NbSiC$_2$ (P6$_3$mc) by PET-OMAD-S (machine-learned potential) (remark: without LO-TO splitting) -> highest zone-center phonon 726 cm-1
Cd$_4$ZnSe$_5$ (I-4m2), +1.6% uniaxial strain along [001], other dimensions held by HSEsol -> calculated band gap 1.41 eV